Computed values

unpassivated clean GaSb(110) surface, neutral Zn atom on Ga's site, in-plane supercell area 1.58 nm² / RPBE//r2SCAN+rVV10 (remark: r2SCAN+rVV10 missed its lab check) / segregation energy from the 6th layer to the outermost layer, negative when segregation is favoured: 0.04 eV / ΔE_seg(L6→L2), negative for favourable segregation: 0.01 eV / E_seg (layer 6 → layer 3), negative if favorable: 0.03 eV / energy change on moving the atom from the sixth to the fourth layer: 0.00 eV
clean GaAs(110) surface under +3.0% in-plane strain, neutral In atom on Ga's site, in-plane supercell area 1.44 nm² / rev-vdW-DF2//r2SCAN+rVV10 (remark: r2SCAN+rVV10 missed its lab check) / segregation energy from the 6th layer to the outermost layer, negative when segregation is favoured: -0.16 eV / ΔE_seg(L6→L2), negative for favourable segregation: -0.08 eV / E_seg (layer 6 → layer 3), negative if favorable: -0.02 eV / energy change on moving the atom from the sixth to the fourth layer: 0.00 eV
unpassivated clean InP(110) surface, neutral B atom on In's site, in-plane supercell area 1.47 nm² / HSE06-D3(BJ)//r2SCAN+rVV10 (remark: r2SCAN+rVV10 missed its lab check) / segregation energy from the 6th layer to the outermost layer, negative when segregation is favoured: -0.51 eV / ΔE_seg(L6→L2), negative for favourable segregation: -0.36 eV / E_seg (layer 6 → layer 3), negative if favorable: -0.10 eV / energy change on moving the atom from the sixth to the fourth layer: -0.06 eV
clean GaAs(110) surface under +3.0% in-plane strain, neutral Sb atom on As's site, in-plane supercell area 1.44 nm² / HSE06-D3(BJ)//r2SCAN+rVV10 (remark: r2SCAN+rVV10 missed its lab check) / segregation energy from the 6th layer to the outermost layer, negative when segregation is favoured: -0.21 eV / ΔE_seg(L6→L2), negative for favourable segregation: -0.01 eV / E_seg (layer 6 → layer 3), negative if favorable: -0.05 eV / energy change on moving the atom from the sixth to the fourth layer: -0.02 eV
clean GaAs(110), strained by +3.0% in its plane, neutral C atom on As's site, 1.44 nm² cell / HSE06-D3(BJ)//r2SCAN+rVV10 (remark: r2SCAN+rVV10 missed its lab check; its electronic state is in doubt) / segregation energy from the 6th layer to the outermost layer, negative when segregation is favoured: -0.40 eV / ΔE_seg(L6→L2), negative for favourable segregation: -0.26 eV / E_seg (layer 6 → layer 3), negative if favorable: 0.01 eV / energy change on moving the atom from the sixth to the fourth layer: -0.06 eV
unpassivated clean InAs(110) surface, neutral Cd atom on In's site, in-plane supercell area 1.57 nm² / RPBE//r2SCAN+rVV10 (remark: r2SCAN+rVV10 missed its lab check) / segregation energy from the 6th layer to the outermost layer, negative when segregation is favoured: -0.03 eV / ΔE_seg(L6→L2), negative for favourable segregation: 0.00 eV / E_seg (layer 6 → layer 3), negative if favorable: 0.04 eV / energy change on moving the atom from the sixth to the fourth layer: 0.00 eV
unpassivated clean AlN(10-10) surface, neutral Sb atom on N's site, in-plane supercell area 1.23 nm² / rev-vdW-DF2//r2SCAN+rVV10 (remark: r2SCAN+rVV10 missed its lab check; includes a rearrangement of the surface) / segregation energy from the 6th layer to the outermost layer, negative when segregation is favoured: -6.70 eV / ΔE_seg(L6→L2), negative for favourable segregation: -4.94 eV / E_seg (layer 6 → layer 3), negative if favorable: -0.89 eV / energy change on moving the atom from the sixth to the fourth layer: -0.29 eV
unpassivated clean AlSb(110) surface, neutral Ge atom on Al's site, in-plane supercell area 1.61 nm² / RPBE//r2SCAN+rVV10 (remark: r2SCAN+rVV10 missed its lab check) / segregation energy from the 6th layer to the outermost layer, negative when segregation is favoured: -0.57 eV / E_seg (layer 6 → layer 3), negative if favorable: -0.19 eV / energy change on moving the atom from the sixth to the fourth layer: -0.03 eV
unpassivated clean AlAs(110) surface, neutral Ge atom on Al's site, in-plane supercell area 1.36 nm² / r2SCAN+rVV10 (remark: this method missed its lab check) / segregation energy from the 6th layer to the outermost layer, negative when segregation is favoured: -0.94 eV / ΔE_seg(L6→L2), negative for favourable segregation: -0.27 eV / E_seg (layer 6 → layer 3), negative if favorable: -0.25 eV / energy change on moving the atom from the sixth to the fourth layer: -0.12 eV
unpassivated clean InN(10-10) surface, neutral P atom on N's site, in-plane supercell area 1.61 nm² / rev-vdW-DF2//r2SCAN+rVV10 (remark: r2SCAN+rVV10 missed its lab check) / segregation energy from the 6th layer to the outermost layer, negative when segregation is favoured: -1.55 eV / ΔE_seg(L6→L2), negative for favourable segregation: -0.27 eV / E_seg (layer 6 → layer 3), negative if favorable: -0.24 eV / energy change on moving the atom from the sixth to the fourth layer: -0.03 eV